[PBE0] Zr8Si7O28(SeO4) (I-4), non-spin-polarized: volume per atom = 10 A^3/atom
[DFT-r2SCAN] CaY2S4 (Pnma): ρ_calc = 3.46 g/cm^3, formation energy with respect to competing phases = -1 meV atom⁻¹, energy of cohesion = 5.58 eV atom⁻¹; vs measured: density 3.48 g/cm³ (Yb3S4 type, low-temperature modification, X-ray)
[DFT-r2SCAN] Ti2Ni3Si (P63/mmc): largest site-resolved magnetic moment = 0.57 μB, magnetization = 0.26 T, spin polarization ratio at the Fermi energy (absolute value) = 42 %, energy by which FM order is favored over the best competing order = 5 meV per magnetic atom
[r2SCAN+rVV10] V5Ge3 (P63/mcm): modulus of elasticity in shear = 92 GPa, Young modulus = 222 GPa
[DFT-PBEsol] Ti3Cu2O (P4132): modulus of elasticity in shear = 91 GPa, Young modulus = 233 GPa
[DFT-r2SCAN] WFe3Ni12 (P4/mmm): modulus of elasticity in shear = 105 GPa, Young modulus = 272 GPa
[the study of doping limits (r2SCAN, against HSE06's band edges)] CaB4S7 (Pmn21): n-type doping limit below the CBM = 1.63 eV, VBM-referenced Fermi energy at the hole-doping limit = 0.52 eV, higher of the two doping limits, each measured into the gap from its band edge = 1.63 eV
[DFT-PBEsol] Sc4C3 (I-43d): magnetization M = 0.0 μB per atom
[DFT-r2SCAN] Ca2Cu2Ag (Cmmm): bulk elastic modulus = 49 GPa
[DFT-PBEsol] Cr3RhN(111) (Pm-3m): work function Φ = 5.1 eV
[DFT-HSE06] Rb2SeS (P31m): calculated minimum direct energy gap = 2.49 eV, calculated energy gap including spin-orbit interaction = 2.16 eV
[r2SCAN+rVV10] Cs2CdSnTe4 (I-42m), neutral tellurium vacancy, μ_Te at the Te-rich limit: defect formation energy = 1.4 eV
[DFT-r2SCAN] Mg3Rh3Sn (R-3m): magnetization M = 0.0 μB per atom
[DFT-r2SCAN] La2Au5Ge3 (P4mm): formation energy = -0.6 eV atom⁻¹
[r2SCAN, against HSE06's band edges] monoclinic HfO2 (P21/c), Bi on Hf's site: donor level below the CBM = 3.80 eV, acceptor energy level E_A measured from the top of the valence band = 1.89 eV, depth of the defect's deepest level from the nearer band edge = 1.89 eV, defect-related photoluminescence (PL) peak energy = 2.83 eV, defect capture barrier E_b (classical) = 2.08 eV
[DFT-r2SCAN] D03 Fe3Co (Fm-3m), sulfur interstitial defect: relaxation volume Ω_rel of an interstitial sulfur atom = 20.4 Å3, ΔM_tot of the cell on adding one S atom = 0.31 μB